Calculated properties

Compound  Space group  Method  Remark  Result
Sn₆S₅Se  P3̄m1  GGA-PBEsol  -  lowest optical-branch frequency at the BZ center (negative for an imaginary mode) 34.79 cm^-1
MgIn2SnO6  R3  r²SCAN  -  static relative permittivity 11.2
ordered Ga₀.₆Al₀.₄P₀.₆As₀.₄  R3m  HSE  doubtful: it includes the strain energy of another functional's geometry  ΔE_f -0.57 eV/atom
MoWAl  I4mm  GGA-PBEsol  without LO-TO splitting  highest phonon wavenumber at q = 0 (without LO–TO splitting) 344 cm^-1
KInS  P2₁/m  DFT-LDA  -  calculated E_gap 0.83 eV
Pt₇Te  Fm3̄m  vdW-DF3-opt1  -  ΔE_f 0.08 eV/atom
Ba₂SrCd₂  P3̄m1  GGA-PBEsol  without LO-TO splitting  highest phonon wavenumber at q = 0 (without LO–TO splitting) 110 cm^-1
MgTaPt₂  P4/mmm  GGA-PBEsol  -  unscreened plasma frequency along c 6.095 eV; direction-averaged ρλ 11.69 10⁻¹⁶ Ω m²; resistivity–mean free path product in the basal plane 12.07 10⁻¹⁶ Ω m²; ρ_0λ along c 11.00 10⁻¹⁶ Ω m²; Poisson's ratio (Voigt–Reuss–Hill average) 0.272; polycrystalline longitudinal sound velocity 4.386 km/s